[ωB97M-V/C-PCM//B3LYP-D4] the aqueous cleavage of the Zr-O bond of Zr(OH)3-OZr(OH)3 (a cluster model of ZrO2) by H2PO4⁻, 3 further explicit waters, etchant at 1 mol/L, an alternative to the lowest path found, a path on which the metal first binds the new group (remark: this method missed its lab check; the metal has fewer neighbors than in many solids, so may react far more easily than its film; the metal may hold too few waters; ωB97M-V's barriers on metals are below measured ones; forms with a further bridge, which can be much lower, were left out): effective activation Gibbs energy at 25 °C (maximum rise above the lowest preceding minimum, reactants included) = 57.3 kJ mol⁻¹
[rev-vdW-DF2] SiH2I adsorbed on the CH2CHCH2-precovered (1.7 nm⁻²), Ni/Si-terminated NiSi(111) surface, surface cell area 1.16 nm²: nearest-neighbour distance from adsorbate Si to surface Si = 2.35 Å, Si–H bond length in the adsorbate = 1.50 Å, Si–I bond length in the adsorbate = 2.50 Å
[PBEsol molecular dynamics] bare Si(100) p(2x2) slab with tilted dimers, one impact of a neutral 25 eV Br atom, normal incidence, impact line 1.79 Å from a top Si atom and 0.84 Å from another Si atom 1.4 Å below the top, slab at 0 K (remark: not checked against measurements; one trajectory, not a mean): max. Br depth relative to the highest host atom (positive below, negative above) = 3.59 Å, maximum recoil energy E_R,max over slab atoms = 6.10 eV
[r2SCAN] diamond (carbon), B in an interstitial position, N↑ − N↓ equivalent to 0 μB at q = -1 and 1 μB at q = -2, higher-lying local minimum at q = -1 (remark: the same atoms are lower as another defect; one charge would lose its carrier to a band; such barriers missed their lab check, and real ones can be far lower): classical barrier for electron capture at charge state -1 (configuration-coordinate diagram) = 0.07 eV, Marcus activation energy for electron capture by the defect in charge state -1 = 0.07 eV
[r2SCAN] α-aluminum(III) oxide, C–Ga complex (C(O)–Ga(Al)), charge 0, C1 symmetry, local vibrational mode: the only one (remark: its lab check passed, but had no case like this; may lie within the host's longitudinal optical band): Δω_harm (¹²C→¹³C at defect C) = -25.5 cm^-1
[RPBE on r²SCAN geometries] bare GaN(10-10), recoil ejection of Ga from the surface, kick along the outward normal to the Ga atom, which has 4 Ga-N bonds to the surface and lies 0.82 Å below the highest atom, 0.99 nm² cell at 0 K (remark: not checked against measurements): vertical dissociation energy for removing a neutral gallium atom at fixed geometry = 9.22 eV
[DD-PBE0 on HSE06 geometries] rutile SnO2 (space group P42/mnm), Ca on Sn's site, charge +1, spin 3/2, about Cs symmetry, nucleus: Sn with 6 O at 2.00 to 2.13 Å, 2.13 Å from the atom with the most spin (remark: the ground state is unsure): net spin within the atom's Voronoi cell = -0.006 electrons
[DD-PBE0 on HSE06 geometries] HfZrO4 (hafnium zirconate) (space group Pc), Mn on the Hf site, polar orthorhombic phase, Hf and Zr in alternate (001) planes, charge -1, spin 2, about C1 symmetry, nucleus: Zr with 7 O at 2.04 to 2.25 Å, 3.37 Å from the atom with the most spin (remark: hardly checked against measurements for such a metal; the isotropic part is numerically unsure by about 3 MHz; the isotropic part lacks core polarization): ⁹¹Zr isotropic hyperfine coupling constant = -1.75 MHz
[HSE06 (relaxed in HSE06)] amorphous indium gallium oxide (In:Ga = 2:1 in atomic ratio) with interstitial hydrogen, 180-atom model no. 3, E_F = E_CBM, chemical potential from ½H2 (remark: a learned potential made the glass; the activation energy is too high, to judge by measurements): formation energy of the most stable site plus percolation barrier for migration, charge +1 = -0.03 eV
[TASK on r²SCAN geometries] GaN:Hg (P63mc, [Hg] = 2.7×10²¹ cm⁻³, 6.25% of Ga sites), periodically doped with neutral impurities, r2SCAN cell parameters from before doping, excluding SOC (remark: not checked against measurements): supercell magnetic moment per dopant atom = 1 μB, magnetic moment of the mercury atom = 0.10 μB, local magnetic moment on the neighbors of Hg = 0.72 μB
[r²SCAN+rVV10] C-substituted perovskite SrZrO3 (1 C on Zr sites per 8 formula units), stress-free P1 structure (remark: not checked against measurements): calculated band gap E_g = 4.41 eV
[HSE06] InGaZnO4 (indium gallium zinc oxide) (space group P2/m), N–vacancy complex (N(O)–V(In)), Ga and Zn ordered in rows, charge -1, spin 1/2, on the In site with 6 O at a mean 2.19 Å and the O site with 1 Ga and 3 In at a mean 2.15 Å, about C1 symmetry, nucleus: O with 1 N at 1.35 Å, 1 Zn at 2.10 Å and 1 In at 2.31 Å, part of the defect, 1.35 Å from the atom with the most spin (remark: this charge is never the stable one): ¹⁷O A-tensor eigenvalue of smallest magnitude = 10.8 MHz, ¹⁷O principal hyperfine coupling constant (middle by magnitude) = 14.2 MHz, ¹⁷O principal hyperfine coupling constant (largest in magnitude) = -124 MHz, core-polarization contribution to the ¹⁷O isotropic hyperfine coupling constant = 37.2 MHz
[PBEsol on rescaled r²SCAN geometries] TaP (tantalum monophosphide) (space group I41md), freestanding 1.83 nm (100) film, 11-layer slab (remark: this method missed its lab check on elements' work functions): work function = 4.77 eV
[PBEsol ΔSCF on r²SCAN+rVV10 geometries] β-Si3N4 (0001) with surface densities of 6.0 nm⁻² for NH2 and 6.0 nm⁻² for NH, C atom (in a molecule with no bond to the surface; bonded to 3 C and Ru; one of 3 alike) of intact adsorbed (2,4-dimethylpentadienyl)(ethylcyclopentadienyl)ruthenium, adsorbate coverage of 0.67 per nm² (remark: its lab check passed, but had no case like this): C 1s BE (vs. E_vac of the adsorbate-free surface, one-point calibration to experiment) = 289.76 eV
[PW6B95-D3(BJ)//ωB97X-D3(BJ)] silylation channel of the gas-phase HfCl4 + Si2Cl6 reaction leading to Hf(SiCl3)Cl3 + SiCl4 (remark: not checked against measurements): activation enthalpy at 298 K relative to the separated reactants on the singlet surface = 158.2 kJ mol⁻¹
[r²SCAN with HSE06 band edges] Al3GaP4 (space group P-43m), Cl in an interstitial position, atomically ordered alloy (remark: a lower state may be missing): E(+/-) - E_VBM = 1.39 eV, E_CBM - E(+/-) = 0.92 eV